Computed values

Q: What does DFT-PBEsol give for SrCaFeSnO6 (space group F-43m)?
A: The net magnetic moment is 0.3 μB/atom.

Task: estimate the LDA+U result for Ba3FeSn2O9 (space group P-3m1) (at 5 GPa).
Answer: net magnetic moment 0.3 μB/atom